SevenNet-0 (machine-learned potential) run on Na3Mn2AsO6 in C2/m finished: volume = 12 Å³/atom